Computed values

α-quartz germanium oxide (-0.75% biaxial strain in the (11-20) plane) was studied in PBE, where its (11-20) out-of-plane strain equals 0.560 %.
HfCo6Ge4Si2 (space group P-6m2) (+2% biaxial strain in the (11-20) plane) was studied in r2SCAN, where its (11-20) out-of-plane strain equals -1.219 %.
Within PBEsol, trigonal Ta2Nb3MoC6 (space group P3m1, trigonal) (-3% biaxial strain in the (11-20) plane) is found to have a (11-20) out-of-plane strain of 2.060 %.
Within PBE, wurtzite AlN (space group P63mc) (-3% biaxial strain in the (11-20) plane) is found to have a (11-20) out-of-plane strain of 2.178 %.
Within PBE, rhombohedral InAlO3 (space group R32, rhombohedral) (-1.5% biaxial strain in the (11-20) plane) is found to have a (11-20) out-of-plane strain of 1.217 %.
hcp Cu (space group P63/mmc) (+2% biaxial strain in the (11-20) plane) was studied in PBEsol (remark: doubtful), where its (11-20) out-of-plane strain equals -1.401 %.
Within PBEsol, Al2PAs (space group R3m) (-3.6% biaxial strain in the (11-20) plane) is found to have a (11-20) out-of-plane strain of 2.708 %.
rhombohedral Sn5GeSi4 (space group R3m, rhombohedral) (-2% biaxial strain in the (11-20) plane) was studied in PBEsol, where its (11-20) out-of-plane strain equals 1.897 %.